Simulation summary

compound  case  functional  remark  result
an isolated pair of neutral He and Rb atoms  lowest electronic state found, head-on collision, by centre-of-mass energy  scalar-relativistic Hartree-Fock  not checked against measurements  internuclear separation at closest approach for E = 1000 eV 0.2454 angstrom; internuclear separation at closest approach for E = 3000 eV 0.1396 angstrom
two-atom system of uncharged Fe and Hg in free space  lowest electronic state found, head-on collision, by centre-of-mass energy  scalar-relativistic CCSD(T)  not checked against measurements  internuclear separation at closest approach for E = 300 eV 0.881 angstrom
two-atom system of uncharged V and Sr in free space  lowest electronic state found, head-on collision, by centre-of-mass energy  scalar-relativistic PBE0  not checked against measurements  internuclear separation at closest approach for E = 1 eV 2.123 angstrom; internuclear separation at closest approach for E = 3 eV 1.879 angstrom; internuclear separation at closest approach for E = 10 eV 1.596 angstrom; internuclear separation at closest approach for E = 30 eV 1.332 angstrom; internuclear separation at closest approach for E = 100 eV 1.049 angstrom; internuclear separation at closest approach for E = 300 eV 0.810 angstrom
two-atom system of uncharged Mg and Cu in free space  lowest electronic state found, head-on collision, by centre-of-mass energy  scalar-relativistic CCSD(T)  not checked against measurements  internuclear separation at closest approach for E = 1 eV 1.823 angstrom; internuclear separation at closest approach for E = 3 eV 1.648 angstrom; internuclear separation at closest approach for E = 10 eV 1.380 angstrom; internuclear separation at closest approach for E = 30 eV 1.125 angstrom; internuclear separation at closest approach for E = 100 eV 0.876 angstrom; internuclear separation at closest approach for E = 300 eV 0.656 angstrom
two-atom system of uncharged Be and Mg in free space  lowest electronic state found, head-on collision, by centre-of-mass energy  scalar-relativistic PBE0  not checked against measurements  internuclear separation at closest approach for E = 1 eV 2.088 angstrom; internuclear separation at closest approach for E = 3 eV 1.729 angstrom; internuclear separation at closest approach for E = 10 eV 1.275 angstrom; internuclear separation at closest approach for E = 30 eV 0.882 angstrom; internuclear separation at closest approach for E = 100 eV 0.603 angstrom; internuclear separation at closest approach for E = 300 eV 0.4045 angstrom
two-atom system of uncharged C and Sb in free space  lowest electronic state found, head-on collision, by centre-of-mass energy  scalar-relativistic Hartree-Fock  not checked against measurements  internuclear separation at closest approach for E = 1 eV 1.615 angstrom; internuclear separation at closest approach for E = 3 eV 1.527 angstrom; internuclear separation at closest approach for E = 10 eV 1.362 angstrom; internuclear separation at closest approach for E = 30 eV 1.153 angstrom; internuclear separation at closest approach for E = 100 eV 0.877 angstrom; internuclear separation at closest approach for E = 300 eV 0.644 angstrom
two-atom system of uncharged Rb and Ba in free space  lowest electronic state found, head-on collision, by centre-of-mass energy  scalar-relativistic PBE0  not checked against measurements  internuclear separation at closest approach for E = 1 eV 2.943 angstrom; internuclear separation at closest approach for E = 3 eV 2.460 angstrom; internuclear separation at closest approach for E = 10 eV 2.028 angstrom; internuclear separation at closest approach for E = 30 eV 1.660 angstrom; internuclear separation at closest approach for E = 100 eV 1.287 angstrom; internuclear separation at closest approach for E = 300 eV 0.971 angstrom
two-atom system of uncharged Mg and Re in free space  lowest electronic state found, head-on collision, by centre-of-mass energy  scalar-relativistic MP2  not checked against measurements; lacks spin-orbit coupling, which matters here  internuclear separation at closest approach for E = 3 eV 1.994 angstrom; internuclear separation at closest approach for E = 10 eV 1.618 angstrom; internuclear separation at closest approach for E = 30 eV 1.311 angstrom; internuclear separation at closest approach for E = 100 eV 1.021 angstrom
an isolated pair of neutral Pt atoms  lowest electronic state found, head-on collision, by centre-of-mass energy  scalar-relativistic CCSD(T)  not checked against measurements; lacks spin-orbit coupling, which matters here  internuclear separation at closest approach for E = 1 eV 1.889 angstrom; internuclear separation at closest approach for E = 3 eV 1.828 angstrom; internuclear separation at closest approach for E = 10 eV 1.688 angstrom; internuclear separation at closest approach for E = 30 eV 1.500 angstrom; internuclear separation at closest approach for E = 100 eV 1.254 angstrom
two-atom system of uncharged Co and W in free space  lowest electronic state found, head-on collision, by centre-of-mass energy  scalar-relativistic LDA  not checked against measurements  internuclear separation at closest approach for E = 300 eV 0.842 angstrom; internuclear separation at closest approach for E = 1000 eV 0.640 angstrom; internuclear separation at closest approach for E = 3000 eV 0.4664 angstrom
two-atom system of uncharged W and Au in free space  lowest electronic state found, head-on collision, by centre-of-mass energy  scalar-relativistic ωB97M-V  not checked against measurements  internuclear separation at closest approach for E = 1000 eV 0.774 angstrom; internuclear separation at closest approach for E = 3000 eV 0.586 angstrom
two-atom system of uncharged Nb and Re in free space  lowest electronic state found, head-on collision, by centre-of-mass energy  scalar-relativistic MP2  not checked against measurements; less sure, as one determinant describes the pair poorly  internuclear separation at closest approach for E = 300 eV 0.937 angstrom
two-atom system of uncharged Cr and Cu in free space  lowest electronic state found, head-on collision, by centre-of-mass energy  scalar-relativistic PBE0  not checked against measurements  internuclear separation at closest approach for E = 1000 eV 0.520 angstrom; internuclear separation at closest approach for E = 3000 eV 0.3646 angstrom
two-atom system of uncharged Mg and Ag in free space  lowest electronic state found, head-on collision, by centre-of-mass energy  scalar-relativistic MP2  not checked against measurements  internuclear separation at closest approach for E = 1 eV 1.919 angstrom; internuclear separation at closest approach for E = 3 eV 1.759 angstrom; internuclear separation at closest approach for E = 10 eV 1.511 angstrom; internuclear separation at closest approach for E = 30 eV 1.262 angstrom; internuclear separation at closest approach for E = 100 eV 0.997 angstrom; internuclear separation at closest approach for E = 300 eV 0.747 angstrom
an isolated pair of neutral H and I atoms  lowest electronic state found, head-on collision, by centre-of-mass energy  scalar-relativistic LDA  not checked against measurements  internuclear separation at closest approach for E = 1 eV 1.140 angstrom; internuclear separation at closest approach for E = 3 eV 1.083 angstrom; internuclear separation at closest approach for E = 10 eV 0.956 angstrom; internuclear separation at closest approach for E = 30 eV 0.776 angstrom; internuclear separation at closest approach for E = 100 eV 0.543 angstrom; internuclear separation at closest approach for E = 300 eV 0.3611 angstrom
two-atom system of uncharged Mg and Pd in free space  lowest electronic state found, head-on collision, by centre-of-mass energy  scalar-relativistic ωB97M-V  not checked against measurements  internuclear separation at closest approach for E = 1000 eV 0.510 angstrom; internuclear separation at closest approach for E = 3000 eV 0.3406 angstrom